Computed values

| Crystal | Symmetry | System | Theory | Bader charge on F for defect charge state q = +1 [e] | Bader charge on F for defect charge state q = -1 [e] |
|---|---|---|---|---|---|
| MgZnSe2 | P-4m2, no. 115 | fluorine atom occupying a selenium lattice site (F_Se), ordered alloy | r²SCAN+rVV10 | -0.93 | -0.96 |